formula  space group  theory  bulk resistivity times mean free path along the axis where the product is largest [×10⁻¹⁶ Ω m²]
Sc-Cu-Zn compound ScCuZn4  #51  r2SCAN  19.0